r2SCAN+rVV10 gives hexagonal ThReB (space group P-6m2) an enthalpy of formation of -0.1 eV atom⁻¹.

r2SCAN+rVV10 gives SrLu2Po4 (space group P2/m) an enthalpy of formation of -1.3 eV atom⁻¹.